Simulation summary

[DFT-PBEsol] Pb5CdTe6 (C2/m), -2% uniaxial strain along [100] (remark: doubtful: the gap is so narrow that the bands may be inverted): mean electron mass = 0.17 electron masses